Simulation summary

compound	symmetry	theory	result
CoP₂O₇	P-1	r2SCAN+U	elastic stiffness C24 2.6 GPa; elastic stiffness C25 19.8 GPa; elastic stiffness C26 -11.2 GPa; elastic stiffness C34 9.8 GPa; elastic stiffness C35 -12.3 GPa; elastic stiffness C36 -20.5 GPa
C₆H₅O₇PSSn₂	P-1	r2SCAN+rVV10	elastic stiffness C11 39.7 GPa; elastic stiffness C12 12.4 GPa; elastic stiffness C13 27.6 GPa; elastic stiffness C22 27.7 GPa; elastic stiffness C23 30.3 GPa; elastic stiffness C33 82.2 GPa
Ga₂Pt₉Ta	P4/mmm	r²SCAN	elastic stiffness C11 340 GPa; elastic stiffness C12 199 GPa; elastic stiffness C13 199 GPa; elastic stiffness C33 329 GPa; elastic stiffness C44 98.1 GPa; elastic stiffness C66 107 GPa
Pb₃Sr₅	I4/mcm	r²SCAN	elastic stiffness C11 54.2 GPa; elastic stiffness C12 16.1 GPa; elastic stiffness C13 16.7 GPa; elastic stiffness C33 35.7 GPa; elastic stiffness C44 18.4 GPa; elastic stiffness C66 28.1 GPa
Au₃Ag₂Sb	Cmmm	r²SCAN	elastic stiffness C44 11.9 GPa; elastic stiffness C55 33.4 GPa; elastic stiffness C66 6.9 GPa
Ga₃NiCa₂	Cm	r²SCAN	elastic stiffness C44 44.9 GPa; elastic stiffness C55 30.6 GPa; elastic stiffness C66 40.6 GPa; elastic stiffness C15 -10.6 GPa; elastic stiffness C25 17.7 GPa; elastic stiffness C35 -9.0 GPa
SnY₆Se₂S₃	C2/m	r²SCAN	elastic stiffness C46 -10.8 GPa
GaLa₃C	C2/m	r²SCAN	elastic stiffness C44 20.9 GPa; elastic stiffness C55 26.3 GPa; elastic stiffness C66 22.0 GPa; elastic stiffness C15 4.1 GPa; elastic stiffness C25 -6.9 GPa; elastic stiffness C35 -13.4 GPa